Al<sub>2</sub>SSi in I-42d (+2% strain along [100], no Poisson relaxation) was studied in HSE06, where its calculated lowest direct band-gap energy E<sub>dir</sub> equals 2.137 eV. Within HISS, Al<sub>3</sub>As<sub>5</sub>GaIn in R3m is found to have a calculated lowest direct band-gap energy E<sub>dir</sub> of 1.637 eV. NaNbO<sub>2</sub> in R3m was studied in vdW-DF-cx, where its calculated lowest direct band-gap energy E<sub>dir</sub> equals 1.714 eV. Within DD-RSH-CAM, ordered CdS<sub>0.75</sub>Se<sub>0.25</sub> in Pmm2 is found to have a calculated lowest direct band-gap energy E<sub>dir</sub> of 2.302 eV. Within HSE06, CoGaS in Pmn2<sub>1</sub> (at the lattice parameters of IrGaS) (remark: doubtful) is found to have a calculated lowest direct band-gap energy E<sub>dir</sub> of 0.533 eV. AgCl<sub>3</sub>Mg in R-3 (under biaxial strain of +4.5% in the (0001) plane, other dimensions fixed) was studied in r2SCAN0, where its calculated lowest direct band-gap energy E<sub>dir</sub> equals 5.728 eV. Within PBEsol, ScGaN2 in R-3m is found to have a calculated lowest direct band-gap energy E<sub>dir</sub> of 1.197 eV. Within HSE06, Al<sub>3</sub>GaInN<sub>5</sub> in R3m (biaxially strained by -1.5% in the (0001) plane) is found to have a calculated lowest direct band-gap energy E<sub>dir</sub> of 2.362 eV.